According to vdW-DF3-opt2, 3R-NbS2 has a net magnetic moment μ of 0.0 μB per atom.

At the r²SCAN level, Ca7Ge2S6 in R-3m shows a net magnetic moment μ of 0.0 μB per atom.